monoclinic HfO₂ [P2₁/c], magnesium–magnesium complex (Mg_Hf–Mg_Hf) | HSE06 (remark: the host may rearrange around Mg_Hf–Mg_Hf(+1); a lower state of Mg_Hf–Mg_Hf(+1) may be missing; the host may rearrange around Mg_Hf(+2)) | pairing energy (Fermi level at the host's own trapped hole's level, positive if bound) 0.08 eV